First-principles data

CsCl-type RhIn in #221
functional: MACE-MPA-0 (machine-learned potential)
bulk modulus: 142 GPa

fluorite-type CoSi₂ in #225
functional: DFT (PBE)
bulk modulus: 173 GPa
lab value: CoSi2 (Fm-3m): bulk modulus = 158 GPa (298 K, 660 A film on Si(100), from fitted C11 and C12, Brillouin scattering)